Simulation summary

Within r2SCAN-L, La3IrNi2Pb3 (P-62m) is found to have a DOS near E$_F$ (about ±0.2 eV) of 0.490 states/eV per atom. Within r2SCAN, NiAuIn$_4$ intermetallic (P4/mmm, No. 123) is found to have a DOS near E$_F$ (about ±0.2 eV) of 0.346 states/eV per atom.